First-principles data

| Crystal | Symmetry | System | Method | Result |
|---|---|---|---|---|
| H₂KO₄V | #19 | compare: mixture | LDA against the same mixture | energy above the competing phase assemblage in the local-density approximation 25 meV/atom |
| HfN-gated stack (high-k: 2.2 nm HfO₂, IL: 0.7 nm SiO₂) with 3 C in the O plane | - | - | DFT (PBEsol) | work of separation W_sep 9.24 J/m2 |
| BiCuOSe | #129 | - | r2SCAN+rVV10 | net magnetization 0.00 μ_B/atom |
| GeH(NMe2)3, 120 °C | - | - | B3LYP-D3(BJ) saddle energies with OrbMol vibrations in transition-state theory and a hole-coating simulation | log₁₀ of the exposure needed for conformal coating of the hole (Pa·s) 1.66; decimal logarithm of the fractional coverage on the more slowly coated surface -9.98 |
| 10^18.5 cm⁻³ Zn-doped GaAs from growth at 850 °C and anion share 0 | - | - | HSE (33% exact exchange) with charged-cell correction | acceptor energy level 0.0236 eV |
| Sc2HCl | P3m1 | face: (0 0 1) | a learned potential, on slabs that it relaxed and DFT didn't | mean surface energy γ of the equilibrium morphology (slabs relaxed by ML force field, not by DFT) 0.58 J/m2; area fraction of the dominant facet family in the Wulff shape (MLIP-relaxed slabs, no DFT relaxation) 55 %; flatness of the equilibrium crystal shape from slabs relaxed with a machine-learning potential rather than DFT 3.33; Wulff shape elongation (MLIP-relaxed slabs, no DFT relaxation) 1; sphericity of the equilibrium crystal shape from slabs relaxed with a machine-learning potential rather than DFT 0.75; {001} contribution to the surface area of the equilibrium crystal shape (ECS), from slabs optimized with an ML potential rather than DFT 55 % |
| F₆PbPt | #148 | (112̄0) facet | band alignment in G0W0 (on r2SCAN's bands) | G0W0 ionization potential 10.29 eV; E_vac − E_CBM (G0W0, most stable face) 5.02 eV |
| As₂KRu₂ | #139 | - | r2SCAN+rVV10 | atomic volume 21.0 Å³/atom |
| Ba₂LiO₆Tc | #225 | - | r2SCAN+rVV10 | calculated band gap 1.41 eV |
| YBiSnTe4 | P21/m | - | r2SCAN+rVV10 | crystallographic density D_x 6.17 g/cc; E_hull (compound itself excluded from the hull) 47 meV/atom; cohesive energy per atom 3.62 eV per atom |
| La2Pt2Cd | P4/mbm | (201) surface | DFT (PBE) | workfunction 3.00 eV |
| KOTl | #12 | - | hybrid DFT (HSE06) | calculated minimum direct band gap 2.48 eV |
| ThTa9 | P4/nmm | - | DFT (r2SCAN) | crystallographic density D_x 15.96 g/cc; E_hull (compound itself excluded from the hull) 63 meV/atom; cohesive energy per atom 7.70 eV per atom; N(E_F) 1.28 per eV per atom |
| Si: silicon with 2 C, 1 Ge and 1 H added, and 1 Si removed, in charge state −1, structure 6353e1 | - | - | PBEsol | relative energy (starting structure = 0) 0.44 eV |
| AlBe₂CsS₄ | #46 | - | r2SCAN+rVV10 | ΔH_f -1.32 eV per atom |
| ErIr₂Si₂ | #139 | - | DFT (r2SCAN) | ΔH_f -1.18 eV per atom |